DFT results

Calculations on a Ga atom (bonded to 4 O; 3.16 Å from the defect) at an O vacancy holding one H (charge -1; as H on metal; the missing O was bonded to 2 In and 1 Zn; nearest metals In at 1.9 Å, In at 2.0 Å, In at 2.6 Å, Ga at 3.2 Å and Ga at 3.3 Å) in a-InGaZnO<sub>4</sub> model prepared by cooling at 270 K/ps with r2SCAN (remark: not checked against measurements; a learned potential made the glass; metals trap two of the electrons, and in HSE06 such forms are almost never as stable as charge +1; includes a lasting rearrangement of the glass; without the cell's charged background, about 0.2 eV higher per unit of positive charge; with the core hole its sign may differ) yield a ΔE<sub>B</sub>(Ga 1s, initial state) with respect to the pristine-film Ga average of 0.24 eV and an initial-state chemical shift of the Ga 1s XPS binding energy from the same atom's defect-free value of 0.24 eV.